First-principles data

Cr₂PdTe₆, neutral tellurium vacancy in a sheet, simulation box of 36 atoms; GGA-PBEsol (remark: doubtful: the moment doesn't fit the electron count, so bands are partly filled on this k-mesh); calculated ε(lowest unoccupied) − ε(highest occupied): 0.000 eV
Ga₇P₆Sb in R3m, neutral gallium vacancy (site 4 of 7), simulation box of 42 atoms; CAM-B3LYP; calculated ε(lowest unoccupied) − ε(highest occupied): 0.000 eV; maximum atom-resolved spin moment: 0.446 μ_B
Cd₂Hg₃STe₄ in Cm, neutral mercury vacancy (site 1 of 3), simulation box of 30 atoms; mBEEF; calculated ε(lowest unoccupied) − ε(highest occupied): 0.000 eV
In₆NP₃As₂ in Pm; HSE; calculated ε(lowest unoccupied) − ε(highest occupied): 0.025 eV
CsVS₂O₈ in P3̄; PBE0-1/3; calculated ε(lowest unoccupied) − ε(highest occupied): 5.325 eV; maximum atom-resolved spin moment: 1.692 μ_B
AuAgF₆ in R3̄, mercury substituting for gold, 1 of 4 replaced; HLE17 (remark: doubtful: the moment doesn't fit the electron count, so bands are partly filled on this k-mesh); calculated ε(lowest unoccupied) − ε(highest occupied): 0.000 eV
SrB₆ in Pm3̄m; GGA-PBEsol; calculated ε(lowest unoccupied) − ε(highest occupied): 0.000 eV
stannite Cu2ZnSiTe4 in I-42m, Sn substituting for Zn, 1 in 4; r2SCAN0; calculated ε(lowest unoccupied) − ε(highest occupied): 0.000 eV
stannite Cu₂ZnGeSe₄, tellurium substituting for copper, 1 of 10 replaced; DFT-LDA; calculated ε(lowest unoccupied) − ε(highest occupied): 0.000 eV
Ca₂CrPO₇ in Cm; HSE; calculated ε(lowest unoccupied) − ε(highest occupied): 2.328 eV; maximum atom-resolved spin moment: 0.955 μ_B
CdHg3STe3 in Pmm2, Ag substituting for Cd, 1 in 4; r2SCAN+D4; calculated ε(lowest unoccupied) − ε(highest occupied): 0.000 eV
SnGe₅ in P3m1, neutral germanium on the tin site (site 1 of 2), simulation box of 48 atoms; HSE; calculated ε(lowest unoccupied) − ε(highest occupied): 0.122 eV
In₆N₄PAs in P3m1, neutral arsenic on the indium site (site 5 of 6), simulation box of 36 atoms; GGA-PBEsol; calculated ε(lowest unoccupied) − ε(highest occupied): 0.000 eV
In₄Ga₂AlAs₇ in Cm, neutral arsenic vacancy (site 1 of 7), simulation box of 42 atoms; r2SCAN0 (remark: doubtful); calculated ε(lowest unoccupied) − ε(highest occupied): 0.000 eV; total spin magnetic moment of the cell: 0.500 μ_B; maximum atom-resolved spin moment: 0.073 μ_B
SrSiO₃ in Pm3̄m, neutral fluorine at an interstitial site, simulation box of 40 atoms; SOGGA; calculated ε(lowest unoccupied) − ε(highest occupied): 0.972 eV
Ba₂AgO₆I in R3̄; GGA-PBEsol; calculated ε(lowest unoccupied) − ε(highest occupied): 0.330 eV
Al₈PAs₅Sb₂ in Cm, neutral arsenic vacancy (site 4 of 5), simulation box of 32 atoms; v2-sregTM; calculated ε(lowest unoccupied) − ε(highest occupied): 0.000 eV
chalcopyrite CdSnAs₂, iron substituting for cadmium, 1 of 8 replaced; HSE03; calculated ε(lowest unoccupied) − ε(highest occupied): 0.130 eV; total spin magnetic moment of the cell: 4 μ_B; maximum atom-resolved spin moment: 3.553 μ_B
CaAuP in P63/mmc; HSE; calculated ε(lowest unoccupied) − ε(highest occupied): 0.068 eV
Na₃LiCa₂N₂I₂ in Fmmm, potassium substituting for calcium, 1 of 6 replaced; GGA-PBEsol; calculated ε(lowest unoccupied) − ε(highest occupied): 0.000 eV; calculated width of the largest electronic gap close to E_F: 0.283 eV
SrTaF₇ in P2₁/m, selenium substituting for fluorine (site 3 of 5), 1 of 28 replaced; HSE; calculated ε(lowest unoccupied) − ε(highest occupied): 2.484 eV; total spin magnetic moment of the cell: 1 μ_B; maximum atom-resolved spin moment: 0.581 μ_B
Sc7InN8 in Pmmm; GGA-PBEsol; calculated ε(lowest unoccupied) − ε(highest occupied): 0.197 eV
In8P7Sb in R3m; AM05; calculated ε(lowest unoccupied) − ε(highest occupied): 0.000 eV
LiCa₂NTe in P4/mmm, lead substituting for lithium, 1 of 6 replaced; HSE; calculated ε(lowest unoccupied) − ε(highest occupied): 0.000 eV